Computed values

MoSTe (No. 12), on the lattice of HfSTe; r2SCAN+rVV10; net magnetic moment μ 0.6 μB per atom